With r²SCAN+D3(BJ)-ATM, we obtain for the Vac_Ag^{0} defect (site 2 of 2) in VPd12Ag3 (P4/mmm, No. 123) (simulation box of 32 atoms) a density of states within about 0.4 eV of the Fermi energy of 0.958 states/eV per atom. With HSE06 hybrid DFT, we obtain for a (11-20)-oriented BaGaGeH surface (P3m1, No. 156) (film thickness 6.5 Å) an electron affinity χ of 3.43 eV. Calculations on BaMgAl2Si (Imm2, No. 44) with r2SCAN meta-GGA yield a calculated E_gap of 0.00 eV. Calculations on the Se_P defect (site 3 of 7) in In4GaAl2P7 (Imm2, No. 44) (substituted fraction x = 1/14) with MACE-MPA-0 (machine-learned potential) yield a substitutional energy of -0.18 eV.